GGA-PBEsol gives the (010) orthorhombic SnSi$_{2}$Ge$_{3}$ surface (Imm2) (18.2 Å thick hydrogen-passivated film) a slab thickness between the outermost non-H nuclei of 16.36 angstrom and a closest contact distance among atoms other than hydrogen of 2.391 angstrom. r²SCAN gives the (100) surface of SiGeC2 (P-4m2) (11.0 Å film, hydrogen-capped) a slab thickness between the outermost non-H nuclei of 9.556 angstrom and a closest contact distance among atoms other than hydrogen of 1.871 angstrom. GGA-PBE gives the (110) α-Sn surface (9.4 Å thick hydrogen-passivated film) a slab thickness between the outermost non-H nuclei of 6.917 angstrom and a closest contact distance among atoms other than hydrogen of 2.847 angstrom. GGA-PBEsol gives the (10$\bar{1}$0) hexagonal diamond Si surface (P6$_{3}$/mmc) (13.3 Å thick hydrogen-passivated film) a slab thickness between the outermost non-H nuclei of 11.00 angstrom and a closest contact distance among atoms other than hydrogen of 2.343 angstrom. GGA-PBE predicts that the (11$\bar{2}$0) rhombohedral ordered Sn$_{0.25}$Si$_{0.25}$Ge$_{0.5}$ surface (R3m) (8.3 Å thick hydrogen-passivated film) has a slab thickness between the outermost non-H nuclei of 6.490 angstrom and a closest contact distance among atoms other than hydrogen of 2.420 angstrom. GGA-PBEsol predicts that the (111) diamond-cubic Ge surface (13.1 Å thick hydrogen-passivated film) has a slab thickness between the outermost non-H nuclei of 10.54 angstrom and a closest contact distance among atoms other than hydrogen of 2.445 angstrom. GGA-PBE gives the (110) orthorhombic SnSi$_{2}$ surface (Imma) (5.8 Å thick hydrogen-passivated film) a slab thickness between the outermost non-H nuclei of 5.241 angstrom and a closest contact distance among atoms other than hydrogen of 2.352 angstrom. GGA-PBE predicts that the (11$\bar{2}$0) trigonal ordered Si$_{0.5}$Ge$_{0.5}$ surface (P$\bar{3}$m1) (11.9 Å thick hydrogen-passivated film) has a slab thickness between the outermost non-H nuclei of 10.00 angstrom and a closest contact distance among atoms other than hydrogen of 2.365 angstrom.